r²SCAN molecular dynamics predicts that one impact of a neutral 25 eV Kr atom on Cl-modified Si(100) (10.2 Cl nm⁻² added to the bare p(2×2) buckled-dimer reconstruction) (incident along the normal, aimed at a point 0.1 Å from the highest Si atom, on a line that passes 1.85 Å from Cl 1.0 Å above the top and 0.10 Å from Si at the top, slab at 0 K, depths below the host's highest atom, negative above it) (remark: one trajectory, not a mean) has a projectile kinetic energy at 77.1 fs of 0.11 eV, a projectile kinetic energy at 119.1 fs of 0.20 eV, a projectile kinetic energy at 245.1 fs of 0.22 eV, a projectile kinetic energy at 371.1 fs of 0.39 eV, a projectile kinetic energy at 497.1 fs of 0.89 eV and a projectile kinetic energy at 623.1 fs of 0.91 eV.